First-principles data

Within r²SCAN, AlPd2Nb [No. 123] is found to have a bulk elastic modulus of 192 GPa.
Within PBEsol, P3Se2S2 [No. 12] is found to have a cell volume per atom of 21 Å3/atom.
Hf2Ir3Ni4 [C2/m] (on the lattice of Hf2Co3Ni4) was studied in optPBE-vdW, where its electronic DOS in a window of about ±0.2 eV centered on the Fermi energy equals 0.751 states/eV per atom.
Within r²SCAN+rVV10, Sn2Zn2SeTe3 [P3m1] is found to have an E_form of -0.3 eV per atom.